* glassy Ga<sub>2</sub>O<sub>3</sub>, Ga atom (neighbours O at 1.84, 1.84, 1.87 and 1.89 Å; nearest metal Ga at 3.11 Å; 2.43 Å from the defect) at interstitial H (charge 0; as unbonded H; nearest metals Ga at 2.4 Å, Ga at 2.4 Å, Ga at 2.5 Å, Ga at 2.7 Å and Ga at 3.0 Å): LAK on r2SCAN geometries (remark: a learned potential made the glass; the isotropic part lacks core polarization; this form is never the stable one in HSE06) Ga-69 isotropic HFCC -54.3 MHz, ⁶⁹Ga principal HFCC (smallest in magnitude) -51.8 MHz, principal ⁶⁹Ga hyperfine coupling constant of intermediate magnitude -55.3 MHz, ⁶⁹Ga hyperfine tensor eigenvalue of greatest magnitude -55.9 MHz
* amorphous InGaZnO<sub>4</sub> quenched at 3 K/ps, Ga atom (neighbours O at 1.82, 1.86, 1.86 and 1.96 Å; nearest metal In at 3.01 Å; 2.01 Å from the defect) at an O vacancy (charge +1; the missing O was bonded to 1 In, 1 Ga and 2 Zn; nearest metals In at 1.7 Å, Ga at 2.0 Å, Zn at 2.3 Å, Zn at 2.6 Å and Ga at 3.5 Å): LAK on r2SCAN geometries (remark: not checked against measurements; a learned potential made the glass; the isotropic part lacks core polarization; this form is never the stable one in HSE06) Ga-69 isotropic HFCC -44.1 MHz, ⁶⁹Ga principal HFCC (smallest in magnitude) -38.8 MHz, principal ⁶⁹Ga hyperfine coupling constant of intermediate magnitude -46.7 MHz, ⁶⁹Ga hyperfine tensor eigenvalue of greatest magnitude -46.9 MHz
* amorphous In-Ga-Zn oxide (In:Ga:Zn = 1:4:1), Ga atom (neighbours O at 1.87, 1.95, 1.97, 1.97, 2.11 and 2.29 Å; nearest metal Ga at 2.89 Å; 4.45 Å from the defect) at an O vacancy (charge +1; the missing O was bonded to 1 In and 1 Ga; nearest metals Ga at 1.9 Å, In at 1.9 Å, Ga at 2.7 Å, Zn at 3.0 Å and Ga at 3.6 Å): r2SCAN (remark: not checked against measurements; a learned potential made the glass; this method's Ga and In couplings were 30 to 70% too small in two measured radicals; the isotropic part lacks core polarization; this form is never the stable one in HSE06) Ga-69 isotropic HFCC 42.5 MHz, ⁶⁹Ga principal HFCC (smallest in magnitude) 40.5 MHz, principal ⁶⁹Ga hyperfine coupling constant of intermediate magnitude 40.6 MHz, ⁶⁹Ga hyperfine tensor eigenvalue of greatest magnitude 46.4 MHz
* amorphous ternary oxide containing gallium and zinc in a mole ratio of 2 to 1, Ga atom (neighbours O at 1.80, 1.80 and 1.92 Å; nearest metal Ga at 2.80 Å; 1.65 Å from the defect) with the most spin in its sphere at an O vacancy holding one H (charge 0; as H on metal; the missing O was bonded to 2 Ga and 1 Zn; nearest metals Ga at 1.6 Å, Ga at 1.8 Å, Zn at 2.1 Å, Ga at 3.2 Å and Ga at 3.3 Å): r2SCAN (remark: not checked against measurements; a learned potential made the glass; this method's Ga and In couplings were 30 to 70% too small in two measured radicals; the isotropic part lacks core polarization; this form is never the stable one in HSE06) Ga-69 isotropic HFCC 1029 MHz, ⁶⁹Ga principal HFCC (smallest in magnitude) 964 MHz, principal ⁶⁹Ga hyperfine coupling constant of intermediate magnitude 966 MHz, ⁶⁹Ga hyperfine tensor eigenvalue of greatest magnitude 1158 MHz